DFT results

Compound; Space group; System; Theory; Result
Cu2MnGaSe4; I-4; -1% uniaxial strain along [001]; MACE-MPA-0 (machine-learned potential); "E_strain 0.210 meV per atom; tension-positive uniaxial stress -0.294 GPa"
ScCu3In2O6; C2/m; -2.25% uniaxial strain along [100], other dimensions held; MACE-MPA-0 (machine-learned potential); "E_strain 6.375 meV per atom; tension-positive uniaxial stress -6.620 GPa"
15R-zinc monosulfide; R3m, #160; ε_[1-100] = +0.5%, uniaxial; DFT-PBE; "E_strain 0.097 meV per atom; tension-positive uniaxial stress 0.441 GPa"
cinnabar-type cadmium(II) telluride; P3121, #152; biaxially strained by -1.5% in the (10-10) plane; CHGNet 0.3.0 (machine-learned potential); "E_strain 1.417 meV per atom; mean biaxial stress (tension positive) -0.483 GPa"
Sn4S7Se; R3m, #160; (10-10) biaxial strain, ε_∥ = -2.4%, ε_⊥ = 0; PET-MAD-S 1.6 (machine-learned potential); "E_strain 10.42 meV per atom; mean biaxial stress (tension positive) -3.064 GPa"
Pd3Ni3GeSi2; P-6; -3% biaxial strain in the (0001) plane; SevenNet-0 (machine-learned potential); "E_strain 13.26 meV per atom; mean biaxial stress (tension positive) -5.891 GPa"
LiCaGaAs2; P3m1; -3.6% biaxial strain in the (0001) plane; SevenNet-l3i5+D3(BJ) (machine-learned potential); "E_strain 16.36 meV per atom; mean biaxial stress (tension positive) -3.791 GPa"
HfZrS4; P-3m1, #164; ε_[1-100] = -3%, uniaxial; MACE-MPA-0+D3(BJ) (machine-learned potential); "E_strain 9.033 meV per atom; tension-positive uniaxial stress -4.366 GPa"
In5P3Sb2; Cm, #8; biaxially strained by +3.6% in the (001) plane; MACE-MPA-0 (machine-learned potential); "E_strain 16.80 meV per atom; mean biaxial stress (tension positive) 2.431 GPa"
GaAl2Sb3; Imm2, #44; ε_[010] = +1.5%, uniaxial; MACE-MPA-0 (machine-learned potential); "E_strain 1.420 meV per atom; tension-positive uniaxial stress 1.011 GPa"
Hf3Mo3C2N4; P3m1, #156; (11-20) biaxial strain, ε_∥ = +1.5%, ε_⊥ = 0; PET-MAD-S 1.6 (machine-learned potential); "E_strain 10.09 meV per atom; mean biaxial stress (tension positive) 9.487 GPa"
Pb4S3Se; R-3m, #166; (0001) biaxial strain, ε_∥ = -3%, ε_⊥ = 0; DFT-PBEsol; "E_strain 20.22 meV per atom; mean biaxial stress (tension positive) -4.297 GPa"